DFT results

Within r2SCAN+D3(BJ), SiGe2N4 (I-42d) is found to have a calculated band gap of 3.18 eV.

tetragonal AGS was studied in PBEsol, where its calculated band gap equals 0.93 eV. Experimentally, it has a band gap of 2.55 eV (chalcopyrite).